Simulation summary

| formula | functional | total energy change from the initial state [eV] |
|---|---|---|
| Si: silicon with 2 N, 1 Si and 1 H added, in charge state +1, structure b41b3f | DFT (r2SCAN) | -1.35 |